Crystal  Space group  System  Method  Remark  E_vac − EF [eV]  measured
(001)-oriented cubic MoOSe surface  P2_13  film 11.1 angstroms in thickness  GGA-PBEsol  doubtful: the cells may differ in a second way, such as a distortion that only some of them made, so their differences needn't come from the stated change  5.0  -
Ru2GeSi  -  (100) film, about 10 Å thick, with Sn for the outermost Ge  HSEsol  doubtful: this k-mesh is coarse for a metal  4.5  -
(010)-oriented orthorhombic PtGe surface  -  film 5.6 angstroms in thickness  GGA-PBEsol  -  4.8  -
(11-20)-oriented hexagonal NbP surface  P-6m2  film 8.2 angstroms in thickness  GGA-PBEsol  -  4.1  -
(110)-oriented CaF2-type CoSi2 surface  -  film 7.6 angstroms in thickness  GGA-PBEsol  -  5.0  CoSi2 (Fm-3m): work function 4.55 eV (polycrystal)
TiSTe  -  neutral Ti on the Te site in a sheet, with +1% equibiaxial in-plane strain applied to a 36-atom cell  GGA-PBE  doubtful  5.0  -
(010)-oriented monoclinic Bi3SbSe2Te4 surface  Cm  film 6.4 angstroms in thickness  GGA-PBEsol  -  4.4  -
(10-10)-oriented rhombohedral ordered Ga0.5Al0.5 surface  R-3m  film 10.0 angstroms in thickness  RPBE  -  3.8  -
CrCTe  Pmn21  (100) surface, 6.8 Å film  GGA-PBE  -  4.4  -
(100)-oriented monoclinic CoAsP surface  P2_1  film 5.2 angstroms in thickness  GGA-PBE  -  4.7  -
(0001)-oriented t-Te surface  -  film 13.9 angstroms in thickness  r²SCAN+rVV10  -  4.9  Te (hexagonal, P3121): work function 4.95 eV
(010)-oriented monoclinic Ag3Zn surface  C2/m  film 7.1 angstroms in thickness  DFT-LDA  -  4.3  -